DFT results

## R-3m B6As(10-11) contacted by Pm-3m AuZn(110)
r2SCAN+rVV10 with HSE06 band edges results
remark: this method failed a lab check: a barrier's change between two metals on one substrate
electron injection barrier: 1.70 eV
hole injection barrier: 1.69 eV

## AlGaN (Al fraction 0.125)/GaN on Mg0.0625Zn0.9375O(0001)
HSE06 + SOC results
remark: this method failed a lab check: barrier for holes
VBO (Al0.125Ga0.875N relative to GaN): -0.091 eV

## P6_3/mmc SrAgP(0001) contacted by P6_3/mmc Ti2AlN(0001)
r2SCAN+rVV10 with HSE06 band edges results
remark: this method failed a lab check: a barrier's change between two metals on one substrate
electron injection barrier: 0.63 eV
hole injection barrier: 0.31 eV

## I-42d CuGaSe2(103) grown on I-42d AgGaS2(103), lattice match 2
HSE06 hybrid DFT results
remark: not checked against measurements
VBO (CuGaSe2 relative to AgGaS2): 0.80 eV
CBO (CuGaSe2 relative to AgGaS2): -0.10 eV